According to HSE, a RuCo4Ni(110) slab [Amm2, orthorhombic] (film thickness 5.3 Å) has an electronic DOS in a window of about ±0.2 eV centered on the Fermi energy of 0.228 states/eV per atom, a spin polarisation of the electronic states near the Fermi level of -16.67 % and a highest spin magnetic moment among all atomic sites of 2.280 μ_B.